Simulation summary

N on a lattice site neighboring Sn on a lattice site (NSi–SnSi) in diamond cubic Si in No. 227 (net spin 1 μB at charge 0 and 0 μB at charge -1) was studied in DD-r2SCAN (remark: such values missed their lab check), where its luminescence band width at 0 K for capture of a hole by the defect with charge -1 equals 0.18 eV.

Within DD-r2SCAN, a C-site vacancy neighboring the H interstitial (V_{C}–H_{i}) in 4H-SiC in No. 186 (on the hexagonal site of C, net spin 1 μB at charge +2 and 0 μB at charge +1, in a metastable form at charge +1) (remark: one charge is never the lowest (negative U); such values missed their lab check) is found to have an emission FWHM at 0 K for electron capture in charge state +2 of 0.39 eV.

Within DD-r2SCAN, antisite Ga on the As sublattice (GaAs) in zinc-blende GaAs in No. 216 (net spin 1 μB at charge -1 and 0 μB at charge -2) (remark: such values missed their lab check) is found to have an emission FWHM at 0 K for electron capture in charge state -1 of 0.16 eV and a luminescence band width at 0 K for capture of a hole by the defect with charge -2 of 0.12 eV.

An Al atom occupying a Si lattice site neighboring antisite Si on the N sublattice (AlSi–SiN) in β-Si3N4 in No. 176 (on the N site with 3 Si neighbours at a mean 1.74 Å, net spin 1 μB at charge -1 and 0 μB at charge -2) was studied in HSE06 (remark: one charge is never the lowest (negative U); the pair isn't bound at some charges; such values missed their lab check), where its emission FWHM at 0 K for electron capture in charge state -1 equals 0.53 eV and its luminescence band width at 0 K for capture of a hole by the defect with charge -2 equals 0.54 eV.

An Ir atom occupying a Zr lattice site (IrZr) in monoclinic ZrO2 (net spin 1 μB at charge -2 and 0 μB at charge -3) was studied in DD-r2SCAN (remark: one charge is never the lowest (negative U); such values missed their lab check), where its emission FWHM at 0 K for electron capture in charge state -2 equals 0.49 eV.

Within HSE06, a Ge atom occupying a Ga lattice site neighboring a Ga-site vacancy (GeGa–VGa) in wurtzite GaN in No. 186 (net spin 2 μB at charge 0 and 1 μB at charge -1) (remark: such values missed their lab check) is found to have an emission FWHM at 0 K for electron capture in charge state 0 of 0.37 eV and a luminescence band width at 0 K for capture of a hole by the defect with charge -1 of 0.32 eV.

Within HSE06, a Si-site vacancy neighboring the H interstitial (V_{Si}–H_{i}) in zinc-blende SiGe in No. 216 (an ordered alloy, net spin 1 μB at charge 0 and 2 μB at charge -1) (remark: the spin is unsure; such values missed their lab check) is found to have an emission FWHM at 0 K for electron capture in charge state 0 of 0.09 eV and a luminescence band width at 0 K for capture of a hole by the defect with charge -1 of 0.07 eV.